Simulation summary

Compound & Symmetry & Case & Theory & Remark & Result \\
\hline
LaPdIn₂ & Cmcm & r2SCAN structure, axes a < c < b & r2SCAN with spin–orbit coupling + Boltzmann transport with a constant mean free path & the same calculation in r2SCAN missed its lab check & apparent carrier concentration from the magnitude of the mean Hall coefficient at 295 K 3.91 ×10²² cm⁻³; carrier Hall mobility normalised to a mean free path of 1 nm at 295 K 0.876 cm²/Vs \\
bixbyite indium(III) oxide & Ia3̄ & tungsten replacing indium (W_In), C2-symmetric In site, charge +3 & DFT-PBEsol & - & shortest W–O distance around W (×4) 1.88 Å; force constant k of the W–O stretch (4 nearest O atoms) 15.6 eV/Å²; W–O distance (5th to 6th nearest O atoms) 2.11 Å; W–O stretching force constant for the 5th to 6th nearest O atoms 2.3 eV/Å² \\
clean (001) surface of monoclinic WO₃ & - & ordered monolayer of the thiol C4H10S (R-SH → RS* + H*, R = butyl, H* on a surface anion), 1.84 molecules per nm², 1 per cell & rev-vdW-DF2 & this kind of calculation missed its lab check; protons moved, so the layer isn't quite the equation's product & height of the monolayer's topmost atom above that of the uncoated surface, excluding hydrogen atoms 2.1 Å \\
reaction in which aqueous F⁻ cleaves the Si-H bond of Si(OH)₃-H & - & 3 further explicit waters, etchant at 1 mol/L, associative path & LC-ωPBE-D3(BJ)/SMD//B3LYP-D4 & this method missed its lab check; the change with temperature is unreliable & log10 of the per-bond transition state theory rate in s⁻¹ at 80 °C in 1 M etchant -1.1 \\
the Ni adatom on Al-terminated CsCl-type NiAl(210) & - & ideal cut, lowest-energy termination & DFT-PBEsol & the same calculation in r2SCAN missed its lab check on pure metals' adatoms & diffusion barrier Em along [001] 1.01 eV; effective diffusion barrier along [001], formation energy plus migration barrier, stoichiometric crystal at 300 °C 1.54 eV; energy barrier to migration at right angles to [001] 1.58 eV; Ea of diffusion ⊥ [001], formation energy included, stoichiometric crystal at 300 °C 2.12 eV \\
HZO & Pc & hydrogen-aluminum pair (Hᵢ–Al_Hf), polar orthorhombic phase, Hf and Zr in alternate (001) planes, charge -2, C1 symmetry, local vibrational mode: the 2nd highest of 3 & RPBE at r2SCAN's lattice & - & ω_harm (96-site cell, 1 k-point) 1163 cm^-1 \\
RuH(PF₃)₃* → RuH(PF₃)₂* + PF₃* step on ruthenium/silicon-terminated CsCl-type RuSi(110) & - & - & harmonic transition-state theory on optB88-vdW//rev-vdW-DF2 & the same calculation in rev-vdW-DF2 missed its lab check on barriers & log10(k1/s⁻¹), forward step, T = 200 °C 3.7; log10(k1/s⁻¹), forward step, T = 300 °C 5.3; log10(k1/s⁻¹), forward step, T = 400 °C 6.3; log10 of the reverse rate constant in s⁻¹ at 300 °C, per site at unit coverages 4.5 \\
amorphous In-Ga-Zn oxide (In:Ga:Zn = 1:2:1) & - & O atom (bonded to 1 In, 1 Ga and 1 Zn; to 1 In, 1 Ga and 2 Zn without the defect; 2.80 Å from the defect) at interstitial H (charge -1; as H on metal; nearest metals Zn at 1.6 Å, In at 1.9 Å, Ga at 2.8 Å, In at 2.9 Å and In at 2.9 Å) & DFT-r2SCAN & such values missed their lab check; a learned potential made the glass; usually not the lowest form at this charge & ¹⁷O NMR quadrupolar coupling parameter C_Q 3.06 MHz; η (EFG) 0.48 \\
fluorinated monoclinic HfO2(-111), with 18.3 F per nm² & - & surface Hf atom (bonded to 3 O and 4 F, and to Cl of the adsorbate; 1.8 Å below the adsorbate-free surface's top heavy atom) beside intact adsorbed HfCl4, coverage 0.76 per nm² & r2SCAN on r2SCAN+rVV10 geometries & the surface is metastable, as it has a lower form; partly dissociated, with a bond stretched by over 18%; a bond of the surface opens & ground-state Bader charge of Hf 2.70 e \\
borophosphosilicate glass with three B and two P to 14 Si (modelled as Si28B6P4O75) & - & reaction B-O + NH3 → B-NH2 + H-O of one molecule with one B-O bond, at one 1.36 Å bond picked as typical, with the attacked B bonded to 3 O, and the leaving O to 1 B and 1 Si at an angle of 127° to the bond & r2SCAN+rVV10 & this method missed its lab check on reaction energies; the glass is a bond-switching model & Gibbs free energy of reaction at 25 °C with each gas at 1 bar 0.50 eV; Gibbs free energy of reaction at 400 °C with each gas at 1 bar 1.07 eV; Gibbs free energy of reaction at 900 °C with each gas at 1 bar 1.78 eV \\
cubic boron phosphide & - & gallium replacing boron (Ga_B), neutral, 1e20 defects/cm³ & r2SCAN + T-matrix and Boltzmann transport & this method missed its lab check & κph at 300 K for a 20 nm phonon-boundary scattering length 26.7 W/(m·K); κph at 300 K for a 100 nm phonon-boundary scattering length 58.0 W/(m·K); κph at 300 K for a 1000 nm phonon-boundary scattering length 95.7 W/(m·K) \\
tetragonal HfO₂ in P42/nmc with La at 6.25% and Sc at 6.25% of the cation sites and O vacancies at 3.12% of the O sites for charge neutrality & - & stress-free, one quasi-random Hf28La2Sc2O62 cell & DFT-r2SCAN & the same calculation in r2SCAN+rVV10 missed its lab check; the tetragonal cell is distorted, and is tetragonal only on average & relative energy with respect to the ferroelectric Pca2_1 phase -6.9 meV per formula unit \\
C15 ScIr₂ & Fd3̄m & r2SCAN structure & DFT-r2SCAN & the lattice has imaginary phonons at 295 K in one or more functionals & ρλ at constant λ 19.7 ×10⁻¹⁶ Ω m² \\
180° domain wall on (010) in ferroelectric orthorhombic Pca2_1 ZrO₂ with Hf substituted for Zr at the wall & - & with the tetragonal pattern reversed and the polar layers in register, which is locally Pbca, charge 0, defect at (0, 0, 0) of the non-polar parent's cell, one defect per 54 Å² of wall, wall moving with oxygen crossing the cation plane & r2SCAN+rVV10 & not checked against measurements & easier-direction activation barrier for a domain-wall step across the defect 0.702 eV; energy barrier for the domain wall to step through the defect in the harder direction 0.709 eV; largest overall uphill energy for the domain wall to get past the defect, easier of the two directions 0.705 eV; overall DW propagation barrier across the defect site (harder direction) 0.709 eV; clean-wall barrier for an equal wall area 0.656 eV \\
cyclo[CH₂CH₂CH₂CH₂CH₂]* → cyclo[CH₂CH₂CH₂CH₂CH]* + H* on Al/Rh-terminated RhAl(110) & - & - & RPBE//rev-vdW-DF2 & - & energy of the activated complex relative to the reactant in the gas phase 1.31 eV \\
polar orthorhombic Hf₀.₅Zr₀.₅O₂ (space group Pca2_1) with 6.25% of the cations replaced by Ca and 12.5% by Nb & - & stress-free, one quasi-random Hf13Zr13Nb4Ca2O64 cell & HSE06 on r2SCAN+rVV10 geometries & not checked against measurements & calculated Eg (counting any defect levels) 4.4 eV \\